| compound | symmetry | method | computed minimum direct energy gap [eV] |
|---|---|---|---|
| Mo3Se2Te4 | P3m1 | M05-2X | 2.471 |